crystal	space group	system	functional	cell volume per atom [A^3/atom]
Nb3Ni4	I4/mmm, tetragonal	-	SG4	13.6
Ba2O8Pb4Ti	I4/mmm, tetragonal	-	DFT-r2SCAN	18.4
Ag2Hf5Ta	P-4m2, tetragonal	-2.4% uniaxial deformation along [001]	PET-MAD-S 1.6 (machine-learned potential)	19.5
CrGaO6V2	R3, rhombohedral	-	DFT-r2SCAN	9.9